First-principles data

YTlS<sub>2</sub> (#166), n-type carriers by HSE06 + SOC → Seebeck coefficient at 900 K (doping 1e+18 per cm³) -726 μV/K, Seebeck coefficient at 900 K (doping 1e+19 per cm³) -528 μV/K, Seebeck coefficient at 900 K (doping 1e+20 per cm³) -331 μV/K, Seebeck coefficient at 900 K (doping 1e+21 per cm³) -149 μV/K
PrLi<sub>3</sub>Sb<sub>2</sub> (#164), n-type carriers by r²SCAN + SOC (remark: The undoped crystal's own electrons and holes change the coefficient by 10 μV/K or more up to 10²⁰ per cm³ at 300 K, up to 10²⁰ at 600 K and up to 10²⁰ at 900 K, and the second set's often at heavier doping and lower temperature too. Those values hang on the overlap, and on giving electrons and holes the same relaxation time. r2SCAN can close a real gap. In the DFT code and without spin-orbit coupling, HSE06 gives these bands a gap of 0.07 eV) → Seebeck coefficient at 300 K (doping 1e+18 per cm³) -40 μV/K, Seebeck coefficient at 300 K (doping 1e+19 per cm³) -48 μV/K, Seebeck coefficient at 300 K (doping 1e+20 per cm³) -69 μV/K, Seebeck coefficient at 300 K (doping 1e+21 per cm³) -38 μV/K